First-principles data

SrLi2Y3S6 (C2/m) by PBEsol → enthalpy of formation -1.99 eV/atom
ludlamite H8Fe3P2O12 by r2SCAN → enthalpy of formation -1.54 eV/atom
KBrF6 (R-3m) by LDA → enthalpy of formation -1.72 eV/atom
Ni3Sn (I4/mmm) by PBEsol → enthalpy of formation -0.20 eV/atom; vs lab value: Ni3Sn (LT, P63/mmc): formation enthalpy -93.8 kJ/mol (298 K)
Cu6Ge (R-3m) by SG4 → enthalpy of formation -0.02 eV/atom
NiIn4 (Im-3m) by r2SCAN → enthalpy of formation -0.07 eV/atom
Hf2WS5Te (P3m1) by r2SCAN+rVV10 → enthalpy of formation -1.23 eV/atom
HgSiSe (P3m1) by HSE06 (remark: doubtful: it includes the strain energy of another functional's geometry) → enthalpy of formation 0.12 eV/atom
Ir2PtMn (Pmmm) by PBEsol → enthalpy of formation -0.06 eV/atom
ordered CdGeSb1.5P0.5 (C2) by TM (remark: doubtful: it includes the strain energy of another functional's geometry) → enthalpy of formation 0.09 eV/atom
Zr4NiIrGe2Si2 (Cm) by PET-OMat-S (machine-learned potential) → enthalpy of formation -0.91 eV/atom
CoSn2 (Fddd) by PBEsol → enthalpy of formation -0.11 eV/atom
Mg2PbZn2Te5 (I-4m2) by PBEsol+D3(BJ) (remark: doubtful: it includes the strain energy of another functional's geometry) → enthalpy of formation -0.32 eV/atom
CuCr5Se8 (F-43m) by PET-OMat-S (machine-learned potential) → enthalpy of formation -0.47 eV/atom
Nb3GeN (Cmcm) by PBEsol → enthalpy of formation -0.88 eV/atom
WCo4Pt (F-43m) by PBEsol → enthalpy of formation -0.06 eV/atom
Hf3TiC2Te2 (P-3m1) by r2SCAN → enthalpy of formation -0.95 eV/atom
Sc4Ag2LiAl (R-3m) by RPA@r2SCAN → enthalpy of formation -0.20 eV/atom
Pb2H6Zn (P21/c) by PET-MAD-S 1.6 (machine-learned potential) (remark: doubtful: it includes the strain energy of another functional's geometry) → enthalpy of formation 0.35 eV/atom
LaV2Si2C (P4/mmm) by PBEsol → enthalpy of formation -0.65 eV/atom
La3InTe6 (R3m) by PET-OMAD-S+D3(BJ) (machine-learned potential) → enthalpy of formation -0.94 eV/atom
In2AsPS6 (Pmmn) by PBEsol → enthalpy of formation -0.15 eV/atom
Nb2Ge (I4/mcm) by BEEF-vdW (remark: doubtful: it includes the strain energy of another functional's geometry) → enthalpy of formation -0.35 eV/atom
SiAl2C (R-3m) by MACE-MPA-0 (machine-learned potential) → enthalpy of formation 0.10 eV/atom
Rb2FeF5 (P4/mmm) by PBEsol → enthalpy of formation -2.52 eV/atom
Sn5PbSe8 (C2/m) by HSE06 (remark: doubtful: it includes the strain energy of another functional's geometry) → enthalpy of formation -0.35 eV/atom
YTaPb (P4/nmm) by BEEF-vdW → enthalpy of formation -0.06 eV/atom
Ni3Bi (I4/mmm) by RPA@PBEsol (remark: doubtful: it includes the strain energy of another functional's geometry) → enthalpy of formation 0.13 eV/atom
CrRh2In (I4/mmm) by LDA → enthalpy of formation -0.12 eV/atom
SrRh2Ga2 (Fddd) by PBEsol → enthalpy of formation -0.67 eV/atom
Rb2Ge2Se5 (P21/c) by HSE06 → enthalpy of formation -0.80 eV/atom
CdIn2SnAs3P (Cm), Cm order with 50% unlike pairs by PBEsol → enthalpy of formation -0.13 eV/atom